First-principles data

[DFT-HSE06] intermetallic WMo2Cr (F-43m, #216), -1.5% (001) biaxial strain: mean atomic volume = 14.2 Å^3/atom
[PBEsol+D3(BJ)] AlGa3Te6 (P1): mean atomic volume = 29.0 Å^3/atom
[EAM (force field)] WPt3 (P4/mmm): mean atomic volume = 15.7 Å^3/atom
[DFT (LDA)] Mg2ZrLi (P4/mmm): mean atomic volume = 19.9 Å^3/atom
[MS-PBEl] InGa3NAs3 (Pm, #6): mean atomic volume = 21.1 Å^3/atom
[r2SCAN+D3(BJ)] niobium disulfide (R-3m, #166), -1.5% (0001) biaxial strain: mean atomic volume = 19.3 Å^3/atom
[DFT-PBEsol] BaTl2As2 (barium thallium arsenide) (R-3m, #166): mean atomic volume = 31.2 Å^3/atom
[DFT-PBEsol] Si2ZrTiO8 (Imm2, #44): mean atomic volume = 9.7 Å^3/atom